Calculated properties

BiPd$_{6}$Zr (P4/mmm, no. 123), substitutional Sb impurity at the Bi site, 1 in 4 | DFT-PBEsol | substitution energy: -0.61 eV
(100)-oriented Cu$_{5}$Rh surface (Cmmm, no. 65), 5.5 Å film | hybrid DFT (HSE06) (remark: doubtful: it includes the strain energy of another functional's geometry) | surface energy: 1.63 J/m²